Simulation summary

According to r2SCAN with HSE06 band edges, a Zn vacancy (VZn) in BaZnP2O7 (barium zinc pyrophosphate) [#2] has a charge-state transition level (2-/1-) referenced to the VBM of 2.62 eV and a charge-state transition level (2-/1-) under the CBM of 3.88 eV.
According to PBE0, the Zr-Zr pair (ZrAl–ZrAl) in α-aluminum oxide [#167] has a charge-state transition level (1+/2+) referenced to the VBM of 5.31 eV, a charge-state transition level (0/1+) referenced to the VBM of 5.95 eV, a charge-state transition level (1-/0) referenced to the VBM of 6.98 eV and a charge-state transition level (2-/1-) referenced to the VBM of 8.13 eV.
According to r2SCAN with HSE06 band edges, an O vacancy (VO) in pre-perovskite PTO [#87] (site 8h at 0.26 0.55 0) has a charge-state transition level (1+/2+) referenced to the VBM of 2.72 eV, a charge-state transition level (1+/2+) under the CBM of 0.79 eV, a charge-state transition level (0/1+) referenced to the VBM of 2.81 eV, a charge-state transition level (0/1+) under the CBM of 0.71 eV, a charge-state transition level (1-/0) referenced to the VBM of 3.16 eV and a charge-state transition level (1-/0) under the CBM of 0.36 eV.
At the hybrid DFT (HSE06) level, a N atom occupying a S lattice site (NS) in CaB4S7 [#31] (site 4b at 0.24 0.84 0.51) (remark: further charges may be stable) shows a charge-state transition level (0/1+) referenced to the VBM of 0.02 eV, a charge-state transition level (0/1+) under the CBM of 3.75 eV, a charge-state transition level (1-/0) referenced to the VBM of 0.36 eV and a charge-state transition level (1-/0) under the CBM of 3.41 eV.
According to r2SCAN with HSE06 band edges, a C atom occupying an O lattice site (CO) in Mg3TeO6 (magnesium orthotellurate) [#146] (site 9b at 0.04 0.7 0.77) (remark: further charges may be stable) has a charge-state transition level (0/2+) referenced to the VBM of 2.96 eV, a charge-state transition level (0/2+) under the CBM of 2.08 eV, a charge-state transition level (1-/0) referenced to the VBM of 3.89 eV and a charge-state transition level (1-/0) under the CBM of 1.14 eV.
According to r2SCAN with HSE06 band edges, Ti on Mg's site in Cu2MgTiS4 [I-42m] has a charge-state transition level (1+/2+) referenced to the VBM of 0.74 eV, a charge-state transition level (1+/2+) under the CBM of 1.21 eV, a charge-state transition level (0/1+) referenced to the VBM of 1.53 eV, a charge-state transition level (0/1+) under the CBM of 0.42 eV, a charge-state transition level (1-/0) referenced to the VBM of 1.88 eV and a charge-state transition level (1-/0) under the CBM of 0.07 eV.
At the hybrid DFT (HSE06) level, the Ca-C pair (CaHf–CO) in baddeleyite-type hafnia (remark: the host may rearrange around C_O–Ca_Hf(+1)) shows a charge-state transition level (1+/2+) referenced to the VBM of 3.02 eV, a charge-state transition level (1+/2+) under the CBM of 2.67 eV, a charge-state transition level (0/1+) referenced to the VBM of 3.43 eV and a charge-state transition level (0/1+) under the CBM of 2.26 eV.
At the hybrid DFT (HSE06) level, a H interstitial (H_i) in ordered Mg0.125Zn0.875O [#156] shows a charge-state transition level (0/1+) referenced to the VBM of 2.77 eV and a charge-state transition level (0/1+) under the CBM of 0.04 eV.